Computed values

Formula	System	Functional	Remark	Migration energy barrier to a distance of 10 Å, referenced to the lowest site [eV]
lanthanum interstitial in amorphous SnO2	q = +3 e, averaged over the simulation cells	r2SCAN+rVV10 on r2SCAN geometries	not checked against measurements; a learned potential made the glass	4.99
interstitial Co atom in phosphosilicate glass with P/Si ratio 1/8	q = 0 e, averaged over the simulation cells	r2SCAN+rVV10 on r2SCAN geometries	not checked against measurements; the glass is a bond-switching model; a lower path may be missing	2.32
single Nb atom inserted into an amorphous SiCN:H network with 39 at.% H	q = 0 e, averaged over the simulation cells	r2SCAN+rVV10 on r2SCAN geometries	not checked against measurements; the glass is a bond-switching model; a saddle is unconfirmed; a lower path may be missing; charge or spin leaves the guest in some cells	4.13
tungsten interstitial in amorphous Si3N4	q = 0 e, averaged over the simulation cells	r2SCAN+rVV10 on r2SCAN geometries	not checked against measurements; a learned potential made the glass; the guest binds to a flaw of the glass in some cells; a saddle is unconfirmed; a lower path may be missing; the glass settles at the lowest site, which raises the barrier	5.08
an extra W atom in porous organosilicate glass (SiCOH) with two methyl groups to three Si	charge 0, mean over cells	PBEsol on r2SCAN geometries	not checked against measurements; the glass is a bond-switching model; a saddle is unconfirmed; a lower path may be missing; charge or spin leaves the guest in some cells; an electronic state is unsure	4.73
an extra Ni atom in amorphous Al3O3N	charge 0, mean over cells	DD-PBE0 on r2SCAN geometries	not checked against measurements; a learned potential made the glass; a lower path may be missing; an electronic state is unsure	2.25
lanthanum interstitial in amorphous Al3O3N	q = +3 e, averaged over the simulation cells	PBEsol on r2SCAN geometries	not checked against measurements; a learned potential made the glass	4.35
ruthenium interstitial in amorphous Ge2As3Se5	q = 0 e, averaged over the simulation cells	DD-PBE0 on r2SCAN geometries	not checked against measurements; a learned potential made the glass; the guest binds to a flaw of the glass in some cells; the glass settles at the lowest site, which raises the barrier; a lower path may be missing	2.35
an extra Sn atom in amorphous In2O3	charge +4, mean over cells	DD-PBE0 on r2SCAN geometries	not checked against measurements; a learned potential made the glass; a lower path may be missing	3.47
tungsten interstitial in amorphous Si2N2O	q = 0 e, averaged over the simulation cells	HSE06 on r2SCAN geometries	not checked against measurements; a learned potential made the glass; a lower path may be missing; the guest binds to a flaw of the glass in some cells	4.32
gold interstitial in amorphous Si2N2O	q = 0 e, averaged over the simulation cells	r2SCAN+rVV10 on r2SCAN geometries	not checked against measurements; a learned potential made the glass; charge or spin leaves the guest in some cells; a lower path may be missing	2.40
silver interstitial in amorphous Zn2SiO4	q = +1 e, averaged over the simulation cells	DD-PBE0 on r2SCAN geometries	not checked against measurements; a learned potential made the glass	1.92
an extra La atom in amorphous SiO2 with one OH group to six Si	charge +1, mean over cells	r2SCAN meta-GGA	not checked against measurements; the glass is a bond-switching model; a saddle is unconfirmed; a lower path may be missing	4.61
germanium interstitial in amorphous Si4O5N2	q = 0 e, averaged over the simulation cells	HSE06 on r2SCAN geometries	not checked against measurements; a learned potential made the glass	3.57
an extra W atom in amorphous GeSe	charge +1, mean over cells	DD-PBE0 on r2SCAN geometries	not checked against measurements; a learned potential made the glass; a saddle is unconfirmed; a lower path may be missing	4.13
tungsten interstitial in amorphous GeS2	q = 0 e, averaged over the simulation cells	r2SCAN meta-GGA	not checked against measurements; a learned potential made the glass; a saddle is unconfirmed; the guest binds to a flaw of the glass in some cells; a lower path may be missing	4.76